{"compound": "AcScUO6", "space_group": "P-31c", "method": "r2SCAN", "formation energy per atom [eV atom⁻¹]": -3.63}
{"compound": "WRh3Pt", "space_group": "P-1", "method": "r2SCAN", "ε2 at 0.5 eV excluding the intraband (Drude) term": 182, "ε2 at 0.75 eV excluding the intraband (Drude) term": 110, "ε2 at 1 eV excluding the intraband (Drude) term": 78, "ε2 at 1.25 eV excluding the intraband (Drude) term": 60, "ε2 at 1.5 eV excluding the intraband (Drude) term": 48, "ε2 at 2 eV excluding the intraband (Drude) term": 42}
{"compound": "As3P", "space_group": "Pmm2", "method": "r2SCAN", "number of 4s electrons per arsenic atom in filled states": 1.8, "EF-referenced center of mass of the occupied As 4s partial DOS [eV]": -11.17, "number of 4p electrons per arsenic atom in filled states": 3.2, "EF-referenced center of mass of the occupied As 4p partial DOS [eV]": -4.31, "number of 3p electrons per phosphorus atom in filled states": 3.3, "EF-referenced center of mass of the occupied P 3p partial DOS [eV]": -4.13}
{"compound": "Au4InSb3", "space_group": "Cmmm", "method": "r2SCAN", "stiffness coefficient c44 [GPa]": 5.2, "stiffness coefficient c55 [GPa]": 63.8, "stiffness coefficient c66 [GPa]": 7.3}